Task: estimate the r2SCAN+rVV10 result for Tl3VSe4 (space group I-43m).
Answer: elongation ratio of the Wulff shape 1, flatness of the crystal's equilibrium form 1, weighted surface energy γ̄ (Wulff shape) 0.282 J m⁻², nanoparticle formation energy (size 5 nm) -0.566 eV per atom and equilibrium crystal shape (ECS) sphericity Ψ 0.93

Task: estimate the r2SCAN meta-GGA result for ZrPd6Au (space group P4/mmm).
Answer: modulus of rigidity 55 GPa and modulus of elasticity 149 GPa

Task: estimate the r2SCAN meta-GGA result for the (111) face of monoclinic Fe8Co2Si (space group C2/m).
Answer: surface energy 2.52 J m⁻²

Q: What does r2SCAN+rVV10 give for the (001) face of tetragonal CsCd4As3 (space group P4/mmm)?
A: The surface energy is 0.34 J m⁻².

Q: What does r2SCAN+rVV10 give for Ag4HgGe2S7 (space group Cc)?
A: The E_f is -0.29 eV per atom.

Q: What does HSE06 hybrid DFT give for tetragonal AgZn2AlSe4 (space group I-42m)?
A: The theoretical direct band gap is 2.21 eV.

Task: estimate the r2SCAN+rVV10 result for sillenite Bi12TiO20.
Answer: E_f -1.55 eV per atom

Task: estimate the r2SCAN meta-GGA result for double perovskite Ba2ZnOsO6.
Answer: K_0 144 GPa